First-principles data

| crystal | space group | case | method | remark | surface energy [J/m2] |
|---|---|---|---|---|---|
| thallium metavanadate (TlVO3) | Pbcm, #57 | (010)-oriented surface, 5.5-Å-thick slab | PET-MAD-S 1.6 (machine-learned potential) | - | 0.25 |
| (010) TiVO4 surface | Cmmm, #65 | 6.5-Å-thick slab | RPBE | doubtful: it includes the strain energy of another functional's geometry | 0.01 |
| (100) Si3C surface | Pmn2_1, #31 | 6.7-Å-thick slab | PBEsol | - | 1.43 |
| (111) cubic titanium hydride surface | - | 12.8-Å-thick slab | r2SCAN | - | 1.35 |
| (001) Hf3CN2 surface | Immm, #71 | 4.8-Å-thick slab | r2SCAN | - | 2.95 |
| (001) MoSi2-type Ti2Zn surface | - | 21.4-Å-thick slab | LDA | doubtful: it includes the strain energy of another functional's geometry | 2.65 |
| (010) B33 ZrNi surface | Cmcm, #63 | 9.9-Å-thick slab | EAM (force field) | - | 2.03 |
| (11-20) CdZnPF surface | P-6m2, #187 | 6.1-Å-thick slab | PET-MAD-S 1.6 (machine-learned potential) | - | 0.46 |
| C40 VSi2 | P6422 | (0001) surface, 10.6 Å film | PBE | - | 2.09 |
| (110) AuGaAl surface | F-43m, #216 | 8.6-Å-thick slab | PET-OMat-S (machine-learned potential) | - | 0.85 |
| (100) Ag2IBr surface | P4/nmm, #129 | 8.6-Å-thick slab | PBE+D3(BJ) | doubtful: it includes the strain energy of another functional's geometry | 0.32 |
| (110) AgCu3O2 surface | Cmce, #64 | 8.8-Å-thick slab | PBEsol | doubtful: the cells may differ in a second way, such as a distortion that only some of them made, so their differences needn't come from the stated change | 0.86 |
| (100) TaNbP2 surface | Imm2, #44 | 6.7-Å-thick slab | PET-MAD-S 1.6 (machine-learned potential) | - | 2.73 |
| (11-20) YInTeSe surface | R3m, #160 | 6.3-Å-thick slab | PBEsol | - | 0.59 |
| (010) Mg3ZnIn2 surface | P-62m, #189 | 5.0-Å-thick slab | r2SCAN | - | 0.62 |
| (111) vacancy-ordered double perovskite rubidium hexachlorostannate surface | - | 17.5-Å-thick slab | r2SCAN | - | 0.08 |